Simulation summary

* (101) orthorhombic Ca-Pt-Cd compound Ca₂Pt₂Cd surface (No. 71): r2SCAN surface energy 1.01 J/m2
* tetragonal Ti₃Ge₃Sb₂S (No. 129): r2SCAN net magnetic moment 0.00 μB/atom
* zinc-doped CuGaSe₂ containing 10 mol% CuInSe₂, with a dopant concentration of 10^15.7 cm⁻³, after growth in 10^0 bar of hydrogen at 550 °C, copper share 0.5 and anion share 1 followed by annealing at 350 °C: VASP (PBEsol) supersaturation -0.979 eV
* monoclinic K₂Tl₁₀U₃O₁₅ (potassium thallium uranium oxide) (No. 8), N_O: the study of a defect (r2SCAN, against HSE06's band edges) defect's formation energy in mid-gap, under the growth that favours it 3.10 eV
* orthorhombic Ba-Pt-Ag compound Ba₂PtAg (No. 38): r2SCAN net magnetic moment 0.00 μB/atom
* monoclinic ThOI₂ (No. 12): r2SCAN+rVV10 volume 33.9 Å³/atom
* orthorhombic NaHgPO₄ (No. 63): HSE06 with spin-orbit coupling calculated band gap 3.27 eV
* rhombohedral Li₂Al₃TaO₈ (lithium aluminum tantalum oxide) (No. 166): r2SCAN density 4.92 g/cm³, energy above competing phases 82 meV/atom, cohesive energy 6.20 eV/atom
* 4H-SiC, doped with 10^18 cm⁻³ Al, grown at 1600 °C with anion share 1: HSE06 defect energies with PBEsol corrections in mass action log10 of the holes per cm³ 17.05, supersaturation -1.04 eV
* Y3Ni2PdTl3 (Cmcm): r2SCAN formation energy -0.46 eV/atom
* LaTeF (P4/nmm): r2SCAN mean surface energy of the equilibrium shape 0.40 J/m², share of the equilibrium shape on its main form of face 55 %, flatness of the equilibrium shape 2.06, elongation of the equilibrium shape 1, sphericity of the equilibrium shape 0.82, formation energy of a 5 nm particle -2.935 eV per atom
* Si, doped with 10^16 cm⁻³ B, grown at 1200 °C: VASP (PBEsol) (remark: an upper limit) log10 of the compensating charge per cm³ 12
* orthorhombic Gd-Pd compound GdPd (No. 63): r2SCAN (remark: the magnetic order is undecided) largest atomic moment 7.13 μB, magnetisation 1.89 T, size of the spin polarisation at Fermi level 2 %, lead of parallel spins over the best other order 3 meV per magnetic atom; vs measured: saturation magnetisation 2.02 T (CrB type, polycrystal, 3.95 K, vibrating sample magnetometer)
* ScZr2Po4Te2 (C2/m): r2SCAN+rVV10 volume 32.2 Å³/atom
* hexagonal Ca₂PtGaC₆ (calcium platinum gallium carbide) (No. 187): a learned potential, on slabs that it relaxed and DFT didn't mean surface energy of the equilibrium shape, from slabs that a learned potential relaxed and DFT didn't 1.09 J/m², share of the equilibrium shape on its main form of face, from slabs that a learned potential relaxed and DFT didn't 53 %, flatness of the equilibrium shape, from slabs that a learned potential relaxed and DFT didn't 3.55, elongation of the equilibrium shape, from slabs that a learned potential relaxed and DFT didn't 1, sphericity of the equilibrium shape, from slabs that a learned potential relaxed and DFT didn't 0.72
* BaPrNi2 (Pmmn), no spin: r2SCAN density 5.92 g/cm³, states at Fermi level 0.826 per eV per atom
* GaN: GaN with 1 In, 2 N and 1 Si added, and 2 Ga removed, in charge state +1, structure 7dfaa6: our DFT code (PBEsol) energy from the start -0.60 eV
* rock-salt InSe: PBE density 6.19 g/cm³, energy above competing phases 91 meV/atom, cohesive energy 2.90 eV/atom, states at Fermi level 0.54 per eV per atom; vs measured: InSe (phase not stated): density 5.56 g/cm³
* Gd4Ru3Pd (Im-3m), (110) surface: RPBE (remark: on the GdRu side of (110), nearest to Ru) barrier to splitting gaseous N2 in RPBE 0.25 eV, barrier to splitting adsorbed N2 in RPBE 1.20 eV, transition-state energy for splitting N2 in RPBE 0.25 eV, energy of N2's fragments side by side in RPBE -1.43 eV
* Ba2AuI2 (R-3m): vdW-DF3-opt2 density 5.44 g/cm³, energy above competing phases 188 meV/atom, states at Fermi level 0.71 per eV per atom
* Ru: the Ru(0001) surface with 4 Cl added, structure 53188f: our DFT code (PBEsol) energy from the start -3.17 eV
* pyrite FeS2 (Pa-3): r2SCAN+rVV10 formation energy -0.56 eV/atom; vs measured: formation enthalpy -42.6 kcal/mol (pyrite, 298 K)
* Sm2Pd2Pb (P4/mbm): r2SCAN formation energy -0.89 eV/atom
* cubic HfOS (No. 198): r2SCAN volume 15.3 Å³/atom